First-principles data

* D023 MnPd3 in I4/mmm, (112) slab: r²SCAN work function 4.60 eV
* CaWN2 in P-6m2: HSE computed band gap 0.40 eV
* TaBe in Cmcm, (100) slab: r²SCAN surface energy 2.96 J/m2
* Na2ZnGeO4 in Pna21: r²SCAN net magnetic moment 0.00 μB/atom
* Au2Ti6N5 in R-3m, (0001) surface, slab: large: r²SCAN adsorption energy of F by r2SCAN 0.07 eV
* zinc tin nitride in P-4m2, (201) slab: r²SCAN (remark: may be polar) surface energy 1.95 J/m2
* stishovite (SiO2) in P42/mnm, interstitial Li: the study of a defect (r²SCAN, against HSE06's band edges, with one trapped carrier's self-interaction removed) defect's formation energy in mid-gap, under the growth that favours it 3.43 eV, interstitial's formation energy in mid-gap, from its element 1.27 eV
* Ti6CN5 in C2/m: r²SCAN density 5.33 g/cm³, energy above competing phases -6 meV/atom, cohesive energy 6.78 eV/atom, states at Fermi level 0.34 per eV per atom